Formula, System, Method, Remark, Result
Si(100)-2×1 slab with the dangling bond of every dimer atom saturated by one H, "reaction Si-H* + ZrCl4 → Si-Cl* + ZrHCl3 (ligand's swap with surface hydrogen), slab area 1.18 nm² per cell", transition-state theory on RPBE//r2SCAN+rVV10, not checked against measurements; the products lie above the transition state, decadic logarithm of the rate of passage over the barrier (s⁻¹ per empty site) starting from gas at 1 Torr and 100 °C -21.0; decadic logarithm of the rate of passage over the barrier (s⁻¹ per empty site) starting from gas at 1 Torr and 200 °C -16.4; decadic logarithm of the rate of passage over the barrier (s⁻¹ per empty site) starting from gas at 1 Torr and 300 °C -13.4; decadic logarithm of the rate of passage over the barrier (s⁻¹ per empty site) starting from gas at 1 Torr and 400 °C -11.2
α-cristobalite SiO2(101) with a single-silanol surface concentration of 4.9 × 10¹⁴ cm⁻², "reaction O-H* + GeCl4 → O-GeCl3* + HCl (first ligand exchange), slab area 1.63 nm² per cell", transition-state theory on r2SCAN+rVV10, this method missed its lab check on barriers; a higher saddle may lie on the way, decadic logarithm of the rate of passage over the barrier (s⁻¹ per empty site) starting from gas at 1 Torr and 100 °C -4.7; decadic logarithm of the rate of passage over the barrier (s⁻¹ per empty site) starting from gas at 1 Torr and 200 °C -3.5; decadic logarithm of the rate of passage over the barrier (s⁻¹ per empty site) starting from gas at 1 Torr and 300 °C -2.8; decadic logarithm of the rate of passage over the barrier (s⁻¹ per empty site) starting from gas at 1 Torr and 400 °C -2.2; log10 of the rate constant (s⁻¹) for reaction from the adsorbed state at 100 °C 1.1; log10 of the rate constant (s⁻¹) for reaction from the adsorbed state at 200 °C 3.3
"Si0.5Ge0.5(001)-(2×1) with H background coverage around the reaction site, fully strained to Si (−2.0%)", "reaction SiH2Cl2(g) → SiH2Cl* + Cl* (dissociative adsorption) at the two atoms of one dimer (bare Ge and bare Ge), periodic surface cell, 2.36 nm²", transition-state theory on RPBE//r2SCAN+rVV10, r2SCAN+rVV10 missed its lab check on barriers; one random arrangement of the alloy, "decadic logarithm of the rate per available site in 1/s, from the gas phase over the barrier, at 1 Torr and 400 °C -4.1; decadic logarithm of the rate per available site in 1/s, from the gas phase over the barrier, at 1 Torr and 600 °C -2.8; decadic logarithm of the rate per available site in 1/s, from the gas phase over the barrier, at 1 Torr and 800 °C -1.9; decadic logarithm of the rate per available site in 1/s, from the gas phase over the barrier, at 1 Torr and 1000 °C -1.3"